Simulation summary

crystal  symmetry  system  method  result
Mg3AlGaSe6  R3m  +3% uniaxial strain along [1-100]  r2SCAN+D3(BJ)  lattice constant a 4.055 Å; lattice constant c 57.55 Å; density 3.996 g/cm³; mean distance to the nearest neighbour 2.509 Å; shortest distance from Al to its first shell of neighbours 2.605 Å; longest distance from Al to its first shell of neighbours 2.771 Å
Sr2AuBiO6  C2/m  +0.8% biaxial strain in the (010) plane  r2SCAN  lattice constant a 11.46 Å; lattice constant b 5.545 Å; lattice constant c 5.196 Å; density 7.369 g/cm³; mean distance to the nearest neighbour 2.099 Å; shortest distance from Bi to its first shell of neighbours 2.045 Å
Ba2AlTaO6  Fm-3m  -  r2SCAN  density 7.580 g/cm³; mean distance to the nearest neighbour 2.149 Å; lattice constant a 7.974 Å; mean distance from the Al site to its 6 nearest neighbours 1.977 Å
zinc aluminate spinel  -  biaxial ε∥ = -3%, (110) plane  PET-MAD-S 1.6 (machine-learned potential)  energy relative to the unstrained cell 22.08 meV/atom; mean in-plane stress, positive in tension -12.84 GPa
NbRh5  Cmmm  biaxial ε∥ = -2.4%, (001) plane  PBEsol  volume 14 Å³ per atom
orthorhombic cesium lead bromide  -  under uniaxial strain of -0.8% in the [010] direction  HSE06  computed smallest direct gap 3.865 eV
Zn5CdS4Te2  Cm  -  Stillinger-Weber (force field)  bulk modulus 80 GPa
Hf3S2Se3Te  P3m1  -2.4% equibiaxial strain in (0001), other strain components zero  r2SCAN+D3(BJ)  lowest optical phonon at the zone centre (negative if imaginary) 19.29 cm⁻¹